First-principles data

formula	space group	system	theory	remark	result
HfAg2Au	I4/mmm	-	optB88-vdW	-	electronic density of states near the Fermi level (within about 0.2 eV) 0.532 states/eV per atom; mean carrier speed at the Fermi energy 4.681 10⁵ m/s
N2Se3O	Cc	-	HSE06+D3(BJ)	-	theoretical direct gap E_g,dir 2.433 eV
CaSn3Se4	Cmmm	-	CAM-B3LYP	-	volume per atom 28 A^3/atom
LaCo2Ga2B	P4/mmm	+2.25% shear strain between [100] and [001]	r2SCAN	without LO-TO splitting	top zone-centre optical mode 526 cm⁻¹
VNbP2	Pmc21	-	PBEsol	-	volume per atom 14 A^3/atom
La2AuO2	I4/mmm	on the lattice of Y2AuO2	OFR2	-	theoretical electronic band gap 0.0 eV
La2CCl2	P-3m1	on the lattice of Gd2CCl2	HISS	-	theoretical direct gap E_g,dir 1.083 eV
KZn2InSe4	I222	-	PBEsol	-	electron effective mass m* 0.22 m₀